- 4H-SiC (No. 186), boron–boron defect pair (B_C–B_C), 4H polytype, charge +1, spin 1/2, on the quasi-cubic site of C and the quasi-cubic site of C, about C1 symmetry, nucleus: Si with 3 C at 1.88 to 1.89 Å and 1 B at 1.97 Å, 1.97 Å from the atom with the most spin: hybrid DFT (HSE06) (remark: probably depends on the cell's size) Voronoi atomic spin population ρ 0.026 electrons, s-orbital spin population in the atom's PAW sphere -0.001 electrons, spin-up minus spin-down p occupation in the atom's PAW sphere 0.016 electrons, integrated d spin density inside the atomic PAW sphere 0.009 electrons
- β-Si3N4 (No. 176), manganese-on-silicon substitution (Mn_Si), charge -1, spin 2, about Cs symmetry, nucleus: Si with 4 N at 1.67 to 1.75 Å, 3.08 Å from the atom with the most spin, mean of 4 alike: r2SCAN on HSE06 geometries Voronoi atomic spin population ρ 0.016 electrons